Computed values

We ran GGA-PBEsol on Ge3C in P3m1 and found that its density of states within about 0.2 eV of the Fermi level is 0.297 states/eV per atom.

We ran r2SCAN-L on NbZr4Zn3 in P4/mmm and found that its density of states within about 0.2 eV of the Fermi level is 0.792 states/eV per atom.

When Ba2MgS2Br2 in I4/mmm is calculated with r2SCAN+D3(BJ), the mean electron mass is 0.77 electron masses.

We ran r²SCAN on Ta2P in P-62m and found that its density is 14.03 g/cm³, its mean distance to the nearest neighbour is 2.569 Å, its lattice constant a is 6.935 Å, its lattice constant c is 3.350 Å and its mean distance from the Ta site to its first shell of neighbours is 2.757 Å.

We ran GGA-PBEsol on K4CdP2 in R-3m and found that its energy of formation is -0.33 eV per atom.

When Pt3Li2 in P-3m1 is calculated with GGA-PBEsol, the energy of formation is -0.45 eV per atom.

We ran rev-vdW-DF2 on Hf4O in Pm-3m and found that its Poisson's ratio (Hill average) is 0.260, its longitudinal speed of sound in a polycrystal is 4.377 km/s, its transverse speed of sound in a polycrystal is 2.492 km/s and its elastic Debye temperature is 315.5 K.

We ran r²SCAN on Hf2O in P-3m1 (on the lattice of Ti2O) and found that its resistivity from phonons at 300 K (in the basal plane) is 18.08 μΩ cm, its resistivity from phonons at 300 K (along c) is 8.270 μΩ cm, its electron-phonon coupling constant λ is 0.272 and its electrons' mean free path at 300 K is 12.72 nm.